YbZnF4 [I41/a] by r2SCAN meta-GGA -> V/N 13 A^3/atom
Tl6Au5Te6 [P-1] by r2SCAN+rVV10 -> net magnetic moment μ 0.0 μB/atom
CsFeSnS3 [Cmcm] by r2SCAN linear response -> magnon bandwidth from linear-response theory 84 meV, Curie-Weiss temperature from linear response -501 K, spin-wave velocity vsw from linear-response theory 43.6 km s⁻¹
elpasolite-type (NH4)2NaAlF6 by r2SCAN meta-GGA -> density ρ 2.27 g/cm^3, E_hull (compound itself excluded from the hull) -4 meV/atom, cohesive energy (E_coh) 3.97 eV atom⁻¹